Calculated properties

According to r2SCAN+D3(BJ)-ATM, a neutral H interstitial in Hf4C3Sb (P63/mmc) (48-atom cell, from the pure elements) has a ΔEf of 0.79 eV.
According to PBEsol, Br_{O} in γ-Mg2SiO4 (1 of 32 replaced) has a net spin magnetisation per cell of 1 μB and a highest spin moment of any atom of 0.119 μB.
According to PBEsol, the (001) surface of ErCoSi2 (Cmcm) (3.9 Å film) has a net magnetization of 0.59 μ_B/atom.
According to r2SCAN+D3(BJ), Sb_{Se} (site 5 of 5) in ordered GaTe0.375Se0.625 (P3m1) (x_Sb = 6.67%) has a unit-cell parameter a of 3.904 Å, a lattice parameter c of 32.49 Å, an average bond length at the dopant site (3 nearest neighbors) of 2.594 Å and a relative change in volume per atom of 0.501 %.
At the HSE12s level, a slab cut parallel to the (10-10) plane of Fe2Ge (approximately 11 Å thick) shows a net magnetization of 1.96 μ_B/atom.
At the r²SCAN level, V_{Se}^{×} (site 2 of 6) in ordered Hf0.25Zr0.75Se1.5Te0.5 (P3m1) (36-site supercell, all Δμ = 0 relative to the elemental phases) (remark: doubtful: it includes the strain energy of another functional's geometry) shows a ΔEf of 4.03 eV.
At the r²SCAN level, La4Ni5PtMn2Si8 (I-42m) shows a density of states within about 0.4 eV of the Fermi energy of 0.472 states/eV per atom, a spin polarization near the Fermi level of 9.10 %, a highest spin moment of any atom of 3.550 μB and an enthalpy of mixing ΔH_mix from the P-4m2 end members La2Ni3MnSi4 and La2Pt3MnSi4 of -11.23 meV per atom.
At the r²SCAN level, Fe3Ni5 (R3m) shows a net magnetization of 1.51 μ_B/atom.
At the SG4 level, V_{Cu}^{×} (site 1 of 4) in Mo3Cu4Al4 (Cm) (33-site supercell, all Δμ = 0 relative to the elemental phases) (remark: doubtful: it includes the strain energy of another functional's geometry) shows a ΔEf of 1.64 eV.
According to HSE06, Re_{Mo} (next to 8 Mo and 4 Ni) in Mo6PtNi (P4/mmm) (1 of 24 replaced) has an energy of substitution of -0.64 eV.
According to r²SCAN, Cs2ReFBr5 (I4mm) (remark: not the ground state) has a net magnetization of 0.33 μ_B/atom.
At the PBEsol level, vanadium on the Hf site (next to 10 Hf and 2 Si) in Hf8Si (I4/mmm) (1 of 24 replaced) shows an energy of substitution of 0.70 eV.
At the PBEsol level, V_{Rh}^{×} in RhCu5 (Cmmm) (36-atom simulation cell) shows a density of states within about 0.4 eV of the Fermi energy of 0.517 states/eV per atom.
At the HISS+SOC level, a freestanding sheet of TiSnPtSe6 (P312) (2-layer slab) shows an E_vac − E_VBM of 6.20 eV.
According to PET-OMat-S (machine-learned potential), Mg4IrCu (P4/mmm) has a GH of 39.59 GPa, a Hill Young's modulus EH of 98.78 GPa, an elastic modulus C11 of 120.3 GPa, an elastic modulus C12 of 60.22 GPa, an elastic modulus C13 of 51.95 GPa and an elastic modulus C33 of 62.52 GPa.
According to PBEsol, P_{S} in YPd3S4 (Pm-3n) (1 of 16 replaced) has a density of states within about 0.4 eV of the Fermi energy of 0.278 states/eV per atom.
According to r²SCAN, Pt_{Fe}^{×} in Fe4Pt3Pd (P4/mmm) (32-atom simulation cell) has an average displacement of first-nearest-neighbor atoms away from the defect site of 0.021 Å and a largest displacement of a host atom of 0.050 Å.
At the r2SCAN+SOC level, the Ti6AuGa5 (001) surface (Immm) (11.8 Å thick film) (remark: doubtful: it includes the strain energy of another functional's geometry) shows a specific surface energy of 1.63 J/m^2.
According to r2SCAN+rVV10, the Zr2Ta2MoC5 (010) surface (Imm2) (9.0 Å thick film) has a density of states within about 0.2 eV of the Fermi energy of 0.310 states/eV per atom.
According to RPA@r2SCAN, ordered AlTe0.75S0.25 (Pm-3m) has a formation energy per atom of -0.34 eV/atom.
At the HSE06 level, W2MoAl3N6 (P3m1) shows a highest spin moment of any atom of 0.558 μB.
At the HISS level, the ordered Ga0.5Al0.5Bi (11-20) surface (R3m) (11.2 Å thick film) shows an E_vac − E_VBM of 4.66 eV.
At the HSEsol level, TiVC2 (P6_3/mmc) shows a calculated Eg of 0.00 eV.
According to r²SCAN, Hf2CoNiSi2 (R3m) has a density of states within about 0.4 eV of the Fermi energy of 0.762 states/eV per atom, a spin polarization near the Fermi level of -33.59 % and a highest spin moment of any atom of 0.653 μB.